Calculated properties

A Zn atom (bonded to 4 O; 3.54 Å from the defect) at interstitial H (charge +1; as a hydroxyl; nearest metals Ga at 2.3 Å, In at 2.5 Å, In at 2.8 Å, In at 3.1 Å and Zn at 3.2 Å) in amorphous InGaZnO4 (cooled at 3 K/ps) was studied in DFT-r2SCAN (remark: such values missed their lab check; a learned potential made the glass), where its C_Q (e²qQ/h) of ⁶⁷Zn equals -16.3 MHz and its EFG tensor asymmetry equals 0.35.